Task: estimate the r2SCAN+rVV10 result for Tl₂CdI₂Cl₂ (I4/mmm).
Answer: V_zz at the Tl nucleus -0.83 ×10²¹ V/m², quadrupole asymmetry parameter for thallium 0.00, V_zz at the Cd nucleus 0.20 ×10²¹ V/m², quadrupole asymmetry parameter for cadmium 0.00, V_zz at the I nucleus 19.6 ×10²¹ V/m² and quadrupole asymmetry parameter for iodine 0.00

Task: estimate the r²SCAN result for ScMg₁₄Zr (P4/mmm).
Answer: mean atomic volume 22.4 Å3/atom